Calculated properties

Task: estimate the r²SCAN result for a C vacancy near the interface of SiO2 on 4H-SiC(1-100) (1.2 Å into the 4H-SiC from interface 2, at a site bonded to 4 Si) (remark: one site in one model; the carrier is trapped on other atoms nearby; involves a charge that breaks a bond of the interface's own; the same calculation in HSE06 missed its lab check).
Answer: U_eff (q = -1) -0.10 eV